Computed values

Q: What does PBEsol on r²SCAN geometries give for nickel impurity atoms dissolved in tetragonal Ta₄N₃ (space group I4/mmm, no. 139) (ordered structure, rich conditions bounded by elemental reservoirs or zero-cost vacancies, competing compounds excluded) (remark: the same calculation in r2SCAN missed its lab check)?
A: The activation energy for Ta-vacancy-mediated diffusion at equilibrium under Ta-rich conditions, referenced to the most stable site is 4.74 eV and the equilibrium activation energy Q for diffusion via Ta vacancies in the N-rich limit, measured from its lowest-energy site is 3.73 eV.

Q: What does PBEsol on r²SCAN geometries give for aluminum impurity atoms dissolved in trigonal ditantalum carbide (Ta₂C) (space group P-3m1, no. 164) (Δμi ≤ 0 and vacancy E_f ≥ 0 as the only bounds on the rich limits, no limits from other compounds) (remark: the same calculation in r2SCAN missed its lab check)?
A: The activation energy for Ta-vacancy-mediated diffusion at equilibrium under Ta-rich conditions, referenced to the most stable site is 8.52 eV and the equilibrium activation energy Q for diffusion via Ta vacancies in the C-rich limit, measured from its lowest-energy site is 7.52 eV.

Q: What does RPBE on r²SCAN geometries give for copper impurity atoms dissolved in cubic tantalum(IV) carbide (TaC) (space group Fm-3m, no. 225) (Δμi ≤ 0 and vacancy E_f ≥ 0 as the only bounds on the rich limits, no limits from other compounds) (remark: the same calculation in r2SCAN missed its lab check)?
A: The activation energy for Ta-vacancy-mediated diffusion at equilibrium under Ta-rich conditions, referenced to the most stable site is 6.74 eV, the equilibrium activation energy Q for diffusion via C vacancies in the Ta-rich limit, measured from its lowest-energy site is 2.57 eV, the equilibrium activation energy Q for diffusion via Ta vacancies in the C-rich limit, measured from its lowest-energy site is 6.15 eV and the activation energy for C-vacancy-mediated diffusion at equilibrium under C-rich conditions, referenced to the most stable site is 3.64 eV.

Q: What does PBEsol on r²SCAN geometries give for silver impurity atoms dissolved in hexagonal tantalum disilicide (TaSi₂) (space group P6₂22, no. 180) (Δμi ≤ 0 and vacancy E_f ≥ 0 as the only bounds on the rich limits, no limits from other compounds) (remark: the same calculation in r2SCAN missed its lab check; this route is in doubt)?
A: The activation energy for Ta-vacancy-mediated diffusion at equilibrium under Ta-rich conditions, referenced to the most stable site is 11.28 eV and the equilibrium activation energy Q for diffusion via Ta vacancies in the Si-rich limit, measured from its lowest-energy site is 6.94 eV.

Task: estimate the PBEsol on r²SCAN geometries result for tin impurity atoms dissolved in trigonal tantalum heminitride (Ta₂N) (space group P-31m, no. 162) (Δμi ≤ 0 and vacancy E_f ≥ 0 as the only bounds on the rich limits, no limits from other compounds) (remark: the same calculation in r2SCAN missed its lab check; this route is in doubt).
Answer: activation energy for Ta-vacancy-mediated diffusion at equilibrium under Ta-rich conditions, referenced to the most stable site 6.16 eV and equilibrium activation energy Q for diffusion via Ta vacancies in the N-rich limit, measured from its lowest-energy site 4.57 eV

Task: estimate the DFT (r2SCAN) result for copper impurity atoms dissolved in hexagonal tantalum(III) nitride (TaN) (space group P-6m2, no. 187) (Δμi ≤ 0 and vacancy E_f ≥ 0 as the only bounds on the rich limits, no limits from other compounds) (remark: this method missed its lab check).
Answer: activation energy for Ta-vacancy-mediated diffusion at equilibrium under Ta-rich conditions, referenced to the most stable site 5.91 eV and equilibrium activation energy Q for diffusion via Ta vacancies in the N-rich limit, measured from its lowest-energy site 3.26 eV